Compound, Space group, Case, Functional, Remark, Result
Pb4S2SeTe, P-1, "neutral Li interstitial, 32-atom cell, from the pure elements", r2SCAN-L, doubtful: it includes the strain energy of another functional's geometry, energy of formation -0.27 eV
LaIr4Ge6 (001), I-42m, 13.4 Å slab, r²SCAN, -, E_surf 1.23 J/m^2
Ca2LaAlN, Cmmm, -, SG4, -, average DOS within approximately ±0.4 eV of the Fermi level 0.813 states/eV per atom
Y3Ru2Al9, Immm, "neutral aluminum vacancy (V_Al) (8-fold site), 28-atom supercell, referenced to the pure elements", BLYP, doubtful: it includes the strain energy of another functional's geometry, energy of formation 1.49 eV
SrMg11Ni, P-1, "neutral magnesium vacancy (V_Mg) (next to 10 Mg), 26-atom supercell, referenced to the pure elements", vdW-DF2, -, energy of formation 0.47 eV
CoPt, I41/amd, "(101) surface, 10.0 Å film", r²SCAN, doubtful: it includes the strain energy of another functional's geometry, E_surf 2.43 J/m^2
Y4InSe3 (100), I4/mmm, 14.5 Å slab, BEEF-vdW, -, E_vac − EF 3.48 eV
Mg2RuH6 (111), Fm-3m, 15.2 Å slab, SCAN, doubtful: it includes the strain energy of another functional's geometry, E_surf 0.55 J/m^2
MgTiAu4 (110), P4/mmm, 9.6 Å slab, GGA-PBEsol, -, E_surf 1.17 J/m^2
AgSn4Sb5 (100), I4/mmm, 8.5 Å slab, SOGGA, doubtful: it includes the strain energy of another functional's geometry, E_surf 0.51 J/m^2
pyrite-type SnN2 (001), -, 10.2 Å slab, HSE, -, calculated band gap Eg 1.16 eV
AgAlSnTe4, I-4, "neutral silver antisite on the aluminum site (Ag_Al), 35-atom supercell, referenced to the pure elements", GGA-PBEsol, doubtful, energy of formation 1.74 eV